Calculated properties

According to N12, V3Al in P4/mmm has a volume of 13.3 Å³ per atom.
At the rVV10 level, Zr2TaS5Te in Cm shows a volume of 23.7 Å³ per atom.